DFT results

Calculations on Nb2PdSe6 in C2/m with rVV10 yield a DOS within ~0.2 eV of EF of 0.196 states/eV per atom.

With PBEsol, we obtain for W5Ti2 in Fmmm (-1.5% biaxial strain in the (001) plane) a DOS within ~0.2 eV of EF of 0.888 states/eV per atom, an elastic strain energy of 10.28 meV per atom and an avg. in-plane stress (+ = tension) of -7.023 GPa.